r²SCAN predicts that tetragonal GaBP2 (P-4m2, tetragonal) (uniaxial strain ε = -1% along [001]) has a mean transverse normal strain of 0.257 %. MS-B86bl predicts that tetragonal BaScAu2 (P4/mmm, tetragonal) has a cell volume per atom of 24.7 Å3/atom. r²SCAN+D3(BJ) predicts that ZrMoS4 (Pmmn) has a wavenumber of the lowest-lying optical phonon at the Brillouin zone centre (negative if imaginary) of 25.41 1/cm. rev-vdW-DF2 gives AlSe (R3m) a cell volume per atom of 25.2 Å3/atom.